Compound	System	Theory	Remark	Result
wurtzite AlN with 16.7% Ca and 16.7% Zr on the cation sublattice	(0001) film at -2% biaxial strain, one quasi-random Al32Ca8Zr8N48 cell, uniform polarization reversal through the layered hexagonal structure	r2SCAN+rVV10	-	transition-state volume per cation 22.13 Å³; c/a ratio in the transition-state geometry 1.503; calculated bandgap energy (at the transition state) 1.8 eV
indium and yttrium co-doped AlN, hexagonal BN-like polymorph with planarity enforced, 4.17% and 4.17% of cation sites respectively	stress-free, one quasi-random Al44In2Y2N48 cell	r2SCAN+rVV10	-	V/N_cation 20.41 Å³; c/a ratio 1.269
antipolar orthorhombic (Pbca) Hf0.25Zr0.75O2 with Ba on 3.12% of the cation sites and compensating vacancies on 1.56% of the O sites	stress-free, one quasi-random Zr24Hf7BaO63 cell	r2SCAN+rVV10	-	V/N_cation 33.83 Å³
cation–anion codoped Pca2₁ ZrO2 (Sc on 3.12% of cation sites, H on 1.56% of anion sites)	stress-free, one quasi-random Zr31ScO63H cell	r2SCAN+rVV10	-	V/N_cation 33.85 Å³; average anion off-centring along the polar direction, relative to the fluorite sites 0.285 Å
ZnO (wurtzite), Cd content 8.33% of cation sites	(0001) film at +3% biaxial strain, one quasi-random Zn44Cd4O48 cell, lowest unconstrained path found for polarization reversal in 48 formula units	r2SCAN+rVV10	-	transition-state volume per cation 24.60 Å³; c/a ratio in the transition-state geometry 1.505; calculated bandgap energy (at the transition state) 1.1 eV
zinc blende GaN with Sb on 16.7% of the cation sites	stress-free, one quasi-random Ga40Sb8N48 cell	r2SCAN+rVV10	-	V/N_cation 24.32 Å³
polar o-Hf0.5Zr0.5O2 with 6.25% of the cations replaced by Er and 1.56% of the O sites left vacant as compensation	(111) film at +2% biaxial strain, one quasi-random Hf15Zr15Er2O63 cell, lowest unconstrained path found for polarization reversal in 32 formula units	r2SCAN+rVV10	4f levels left out	transition-state volume per cation 34.29 Å³; calculated bandgap energy (at the transition state) 4.2 eV
Y-substituted wurtzite ZnO (cation-site fraction 8.33%) with compensating cation vacancies (cation-site fraction 4.17%)	stress-free, one quasi-random Zn42Y4O48 cell, lowest unconstrained path found for polarization reversal in 48 formula units	r2SCAN+rVV10	-	transition-state volume per cation 24.28 Å³; c/a ratio in the transition-state geometry 1.617; calculated bandgap energy (at the transition state) 1.4 eV